Computed values

Within RPBE + defect scattering theory, C at a vacancy of Al near Al on Hf's site in HfAl in Cmcm (remark: not checked against measurements; another form has nearly the same energy) is found to have a residual resistivity in the dilute limit (averaged over directions) of 57.5 μΩ cm per at.%.

Within PBEsol + defect scattering theory, the vacancy–O complex (v_Ti–O_i) in titanium trialuminide in I4/mmm (tetragonal D0_22-ordered, space group I4/mmm (No. 139)) (remark: not checked against measurements) is found to have a residual resistivity in the dilute limit (averaged over directions) of 40.1 μΩ cm per at.%.

The vacancy–N complex (v_Al–N_i) in platinum dialuminide in Fm-3m was studied in r²SCAN + defect scattering theory (remark: not checked against measurements; only metastable, as the same atoms are lower as a pair), where its residual resistivity in the dilute limit equals 17.2 μΩ cm per at.%.

Within LAK + defect scattering theory, the vacancy–B complex (v_Ti–B_i) in titanium monosilicide in Pnma (remark: not checked against measurements; only the initial slope, as a whole at.% may add far less; only metastable, as the same atoms are lower as a pair) is found to have a residual resistivity in the dilute limit (averaged over directions) of 59.4 μΩ cm per at.%.

The vacancy–O complex (v_Al–O_i) in Al3Y in P6_3/mmc (in a hole beside the vacant site) was studied in r²SCAN + defect scattering theory (remark: not checked against measurements), where its residual resistivity in the dilute limit (averaged over directions) equals 64.0 μΩ cm per at.%, its residual resistivity in the dilute limit (along a) equals 84.4 μΩ cm per at.% and its residual resistivity in the dilute limit (along c) equals 23.4 μΩ cm per at.%.

The vacancy–N complex (v_Mo–N_i) in Al8Mo3 in C2/m (vacancy at the 2a Wyckoff position of Mo, unit cell with β = 101°) was studied in RPBE + defect scattering theory (remark: not checked against measurements; only the initial slope, as a whole at.% may add far less; may not be converged with the cell's size), where its residual resistivity in the dilute limit (averaged over directions) equals 2430 μΩ cm per at.%.